Computed values

Calculations on In2SnTeO8 (Cmmm) (at 2 GPa) with MACE-MPA-0+D3(BJ) (machine-learned potential) yield a volume of 12.5 Å³/atom.
Calculations on Ti4RuPtSi4 (C2/m) with TM yield a volume of 14.7 Å³/atom.
Calculations on NaGaS2 (P-3m1) with PET-MAD-S 1.6 (machine-learned potential) yield a volume of 18.7 Å³/atom.
With DFT (r2SCAN), we obtain for Cs2Na2OIBr (I4mm) a volume of 32.8 Å³/atom.
Calculations on TiSi3C4 (P3m1) with DFT (r2SCAN) yield a volume of 11.0 Å³/atom.
Calculations on Ba2AgPO6 (I4/m) with DFT-PBEsol yield a volume of 12.8 Å³/atom.
Calculations on LiSc2O3H (Immm) with DFT-PBEsol yield a volume of 8.5 Å³/atom.
With MS-PBEl, we obtain for Pt9CdIn2 (P-3m1) a volume of 15.8 Å³/atom.
Calculations on BaFe2PAs (I4mm) (+1.5% uniaxial strain along [100]) with DFT (r2SCAN) yield a volume of 18.7 Å³/atom.
Calculations on B5N4As (Imm2) with GFN1-xTB (tight binding) yield a volume of 7.3 Å³/atom.
With DFT-PBEsol, we obtain for Ba2SrV2O8 (R-3m) a volume of 15.0 Å³/atom.
Calculations on Hf4ZnGaC2 (P-6m2) with SevenNet-0 (machine-learned potential) yield a volume of 16.7 Å³/atom.